Calculated properties

Task: estimate the r2SCAN+rVV10 result for a surface Ta atom (bonded to 10 Ta, and to Cl of the adsorbate; level with the adsorbate-free surface's top heavy atom; one of 3 alike) beside intact adsorbed SiMe3Cl on bare Ta(110) (coverage 0.81 per nm²) (remark: at best metastable, as a reacted form is lower).
Answer: d_min(Ta–Ta) 2.77 Å, longest Ta–Ta bond 3.49 Å and Ta–Cl bond length to the adsorbate 2.66 Å